Calculations on a (100)-oriented HfO4Zr surface (Pmmn) (film 7.1 angstroms in thickness) with DFT (PBEsol) yield an E_vac − E_VBM of 5.85 eV.
With PBEsol+D3(BJ), we obtain for O4SiSn (Pmn21) (remark: doubtful: it includes the strain energy of another functional's geometry) a heat of formation of -2.20 eV atom⁻¹.
With DFT (r2SCAN), we obtain for Ge2Si2Sn (Cm) an avg. distance from Ge to its 4 NNs of 2.478 Å.
With DFT (PBEsol), we obtain for a neutral Al vacancy (6-fold site) in InGaAl2O6 (Cm) (30-atom cell) a calculated max. energy gap near EF of 2.541 eV and a calculated energy gap between occupied and unoccupied states of 0.000 eV.
Calculations on a sulfur-on-nitrogen substitution (S_N) in CHf4N3 (Pm-3m) (site fraction 1/12) with MACE-MPA-0 (machine-learned potential) yield a ΔE_sub of 2.35 eV.
With PBE+D3(BJ), we obtain for a sheet of Hf2ZrS6 (C2/m) (1 layer) an average nearest-neighbor distance of 2.547 Å, a separation of the outermost nuclei along the surface normal of 2.920 Å, a lattice parameter a of 3.628 Å and a b-axis length of 18.84 Å.
Calculations on HfS4Zr (P2/m) with PET-OMAD-S+D3(BJ) (machine-learned potential) yield a volume of 20.3 Å³/atom.
Calculations on a (10-11)-oriented R8 Si surface (H-passivated thin film, t = 19.8 Å) with DFT (PBE) yield a conduction band minimum below the vacuum level of 4.06 eV.